r²SCAN+rVV10 gives the etch reaction NiCl2(s) + 2 HBr(g) → NiBr2(g) + 2 HCl(g) of bulk NiCl2 (space group R-3m) an overall reaction energy per removed atom of 2.30 eV.
rev-vdW-DF2//r²SCAN+rVV10 gives the etch reaction HfF4(s) + 3 H2(g) → HfH3F(g) + 3 HF(g) of HfF4 in its bulk form (space group C2/c) (remark: only r2SCAN+rVV10 has a lab check's verdict) an overall reaction energy per removed atom of 8.80 eV.